| compound | space group | system | functional | remark | result |
|---|---|---|---|---|---|
| dissociative electron attachment to gas-phase BaI2 yielding BaI⁻ + I | - | - | ωB97M-V//ωB97X-D3(BJ) | not checked against measurements | 0 K thermochemical limit for the reaction 2.69 eV |
| one Mn atom on a suspended graphene membrane with two adjacent carbon atoms missing | - | - | rev-vdW-DF2 on r2SCAN+rVV10 geometries | not checked against measurements; leaving the opening costs more | permeation barrier across the sheet, referenced to the landing site 0.24 eV |
| Si dangling bond (backed by three N) near the interface of SiO2 on Si3N4 (model 2) | - | 2.4 Å into the amorphous Si3N4 from interface 2 | TASK | one site in one model; shallow levels aren't counted | q(E_F = E_VBM), a-Si3N4 1 e; q at E_F = E_CBM of amorphous Si3N4 -1 e |
| amorphous In-Zn oxide (In:Zn = 1:3) | - | Zn atom (bonded to 4 O; 2.66 Å from the defect) at interstitial H (charge +1; as a hydroxyl; nearest metals Zn at 2.3 Å, Zn at 2.3 Å, Zn at 2.5 Å, Zn at 2.5 Å and In at 2.6 Å) | HSE06 on r2SCAN geometries | such values missed their lab check; a learned potential made the glass | C_Q (e²qQ/h) of ⁶⁷Zn -6.1 MHz |
| clean Pt(111) | - | one impact of a neutral 4 eV Xe atom, incident at 45° from the normal, on a line that passes 1.69 Å from Pt at the top and 0.41 Å from Pt at the top, slab at 0 K, at the moment of the greatest force on the projectile | r2SCAN molecular dynamics | one trajectory, not a mean | projectile force F_proj 6.6 eV/Å; projectile–Pt nearest-neighbor distance 2.29 Å; height of the topmost host atom minus that of the projectile -2.19 Å; projectile kinetic energy E_k 2.35 eV |
| reaction cymene* → cyclo[C(CH(CH3)2)CHCHC(CH2)CHCH]* + H* on Ru(0001) | - | cymene: p-cymene | r2SCAN+rVV10//rev-vdW-DF2 | not checked against measurements | ΔE of reaction with adsorbates at infinite separation -0.63 eV |
| gas-phase reaction Ta(NMe2)5 → Ta(NMe2)4 + NMe2 | - | - | ωB97M(2)//PBE0-D3(BJ) | not checked against measurements | BDE at 298 K 298.1 kJ/mol |
| α-Al2O3 | - | vacant aluminum site (Vac_Al), charge +2, spin 3/2, about C1 symmetry, nucleus: O with 4 Al at 1.88 to 2.04 Å, 5.12 Å from the atom with the most spin | HSE06 | a lower, rearranged state exists; the state is in doubt | smallest-magnitude principal value of the ¹⁷O hyperfine tensor 0.86 MHz; intermediate-magnitude principal value of the ¹⁷O hyperfine tensor 0.91 MHz; principal component of A(¹⁷O) with the largest absolute value -30.4 MHz; A_iso^core(¹⁷O) 8.68 MHz |
| single Ag adatom on TiN(111) with 1 ML of O occupying the sites of the next N layer | - | - | transition-state theory on RPBE with r2SCAN+rVV10's prefactor | the same calculation in r2SCAN+rVV10 missed its lab check on barriers; an idealized termination; only a scale, as the barrier is under 3 kT | k_hop per path along the easiest direction (T = 25 °C) 3.2e+11 s⁻¹; k_hop per path along the easiest direction (T = 100 °C) 4.1e+11 s⁻¹; k_hop per path along the easiest direction (T = 250 °C) 5.5e+11 s⁻¹; k_hop per path along the easiest direction (T = 400 °C) 6.4e+11 s⁻¹ |
| cyclo[CCH2CH2CHCHCH2CH2CH](ads) on Rh(211) | - | - | rev-vdW-DF2 | - | Bader charge on the adsorbate (net) -0.22 e; work function change upon adsorption at one adsorbate per 1.07 nm² -1.03 eV; maximum harmonic vibrational wavenumber of the adsorbate 2985 1/cm |
| CH2CHCCH* ⟶ CH2CHCC* + H* at the Si-terminated (011) facet of PtSi (lattice constants b < a < c) | - | - | optB88-vdW//rev-vdW-DF2 | the same calculation in rev-vdW-DF2 missed its lab check | activation barrier relative to the adsorbed reactant 2.06 eV; E_TS relative to the gas-phase reactant -0.78 eV |
| MoSi2 (molybdenum silicide) | I4/mmm | vacancy-assisted gold migration, on Si's site, paired with a vacancy of Si | RPBE on r2SCAN geometries | not checked against measurements; activation energies built on it missed their lab check | migration barrier within the (001) plane 0.68 eV; upper bound on the 3D migration barrier 1.64 eV; highest saddle-point energy for solute jumps, relative to the most stable solute–vacancy pair 0.16 eV |
| wurtzite-type Al0.75Sc0.25N(0001) capacitor with Ta-terminated TaC(111) electrodes at zero bias | - | 8 cation planes thick, ordered alloy with zigzag chains of the rarer cation, rock-salt TaC strained to fit the film, abrupt single-domain model, planes counted from the interface that the polarization points away from | r2SCAN+rVV10 | not checked against measurements | polar cation–anion off-centring along the film normal in cation layer 1 0.51 Å; polar cation–anion off-centring along the film normal in cation layer 2 0.53 Å; polar cation–anion off-centring along the film normal in cation layer 3 0.52 Å; polar cation–anion off-centring along the film normal in cation layer 4 0.52 Å; polar cation–anion off-centring along the film normal in cation layer 5 0.52 Å; polar cation–anion off-centring along the film normal in cation layer 6 0.53 Å |
| gas-phase reaction Zr(MeCp)2Me(OMe) + H2O → Zr(MeCp)Me(OH)(OMe) + MeCpH | - | - | PBE0-D3(BJ) | not checked against measurements; the barrier from the reactants' complex may be much higher | one-step barrier height in enthalpy at 298 K with respect to the free reactants 77.7 kJ/mol; activation entropy at 298 K and 1 bar for a single step, relative to separated reactants -148 J/(mol K) |
| cyclo[CH2CH2CH2CH2CH2CH2CHCH](ads) on Cu(111) | - | - | detailed balance with unit sticking on optB88-vdW//rev-vdW-DF2 | the same calculation in rev-vdW-DF2 missed its lab check on binding energies | desorption rate constant at 200 °C, log10(k/s⁻¹) 8.2; desorption rate constant at 300 °C, log10(k/s⁻¹) 9.7; desorption rate constant at 400 °C, log10(k/s⁻¹) 10.7 |
| perovskite superlattice with SrTiO3 and CaZrO3 layered parallel to the (111) plane | - | 1 and 1 cation planes in turn, stress-free, space group Pc, pseudocubic axes a ≤ b ≤ c, single domain at 0 K and fixed strain | PBEsol | the same calculation in r2SCAN+rVV10 missed its lab check; the cell is polar, so this may be a frozen ferroelectric's response; omits the quantum motion that keeps real SrTiO3 non-polar | smallest principal static dielectric constant ε_s,min 59.3; intermediate principal component of the diagonalized static dielectric tensor 65.8; largest eigenvalue of the static dielectric tensor 72.4 |
| reaction Al(N(CH3)2)(EtCp)* → Al(N(CH3)2)* + (EtCp)* on Al-terminated RuAl(100) | - | - | optB88-vdW//rev-vdW-DF2 | the same calculation in rev-vdW-DF2 missed its lab check | activation barrier relative to the adsorbed reactant 0.61 eV |
| clean Mo(110) | - | reaction MoOCl4 → MoOCl3* + Cl* at a full inhibitor layer of trimethoxy(propyl)silane (bound by Si(nPr)(OMe)3 → SiC5H13O2* + CH2O* + ½ H2; 2.0 per nm²), 1.54 nm² cell | r2SCAN+rVV10 | an unconfirmed saddle; the inhibitors move aside, over an unknown barrier | shorter of the two reacting Mo-Cl distances at the TS 2.46 Å; TS Mo···Cl distance, longer reacting contact 2.51 Å; transition-state Mo–Mo distance between the reacting atoms 3.77 Å |
| diamond (C) | - | cadmium at a substitutional site (Cd_C), charge -2, no free-carrier scattering, 1e20 defects/cm³ | r2SCAN + T-matrix and Boltzmann transport | this method missed its lab check on dopants that give free carriers | mode-averaged phonon-defect scattering rate at ν = 4 THz 11 ns⁻¹; mode-averaged phonon-defect scattering rate at ν = 6 THz 1300 ns⁻¹; mode-averaged phonon-defect scattering rate at ν = 8 THz 93 ns⁻¹; mode-averaged phonon-defect scattering rate at ν = 12 THz 61 ns⁻¹; mode-averaged phonon-defect scattering rate at ν = 16 THz 120 ns⁻¹; mode-averaged phonon-defect scattering rate at ν = 24 THz 120 ns⁻¹ |
| Si3N4 | P63/m | β-Si3N4-type structure, in tension along [0001], other stresses relaxed | RPBE | not checked against measurements | engineering strain corresponding to the ideal tensile strength 22.5 % |
| an isolated pair of neutral H and Zr atoms | - | lowest electronic state found, classical scattering by the repulsive part of the potential, by centre-of-mass energy | scalar-relativistic LDA | not checked against measurements | MTCS at 100 eV 1.10 Å²; MTCS at 300 eV 0.498 Å²; MTCS at 1000 eV 0.164 Å²; MTCS at 3000 eV 0.0518 Å² |
| clean p(2×2)-reconstructed Si0.5Ge0.5(100) surface with asymmetric dimers | - | - | r2SCAN ΔSCF on r2SCAN+rVV10 geometries | one random arrangement of the alloy | vacuum-referenced Si 2p3/2 XPS binding energy of the interior component at a depth of roughly 4 Å (calibrated to a single measured peak) 104.21 eV |
| a-GaZnO (Ga:Zn = 1:5) | - | random atom, defect-free | LAK ΔSCF on r2SCAN geometries | not checked against measurements; a learned potential made the glass | mean Ga 2p core-level binding-energy shift over 4 sites (relative to the Ga mean in the defect-free film) -0.08 eV; lowest of 4 site-resolved gallium 2p binding-energy shifts, with the gallium mean in the defect-free film taken as zero -0.30 eV; Ga 2p core-level shift (CLS) from the mean Ga 2p BE of the defect-free film, maximum across 4 sites 0.10 eV; 1-sigma scatter of the gallium 2p core-electron binding energy shift (ΔCEBE) across 4 sites 0.20 eV; mean O 1s core-level binding-energy shift over 16 sites (relative to the O mean in the defect-free film) 0.14 eV; lowest of 16 site-resolved oxygen 1s binding-energy shifts, with the oxygen mean in the defect-free film taken as zero -0.29 eV |
| self-trapped holes (a peroxide at charge +2) in amorphous InGaZnO4 (cooled at 270 K/ps) | - | on atoms within a few Å of an O site at the top of the valence band, originally bonded to Zn at 1.84 Å, Ga at 1.89 Å, Zn at 1.92 Å, Fermi level at the conduction band minimum, against the perfect film | HISS | a learned potential made the glass; not checked against measurements, and a related check on crystals missed; a single hole may be bound too weakly; one site in one model | E^f (q = +1) 2.19 eV |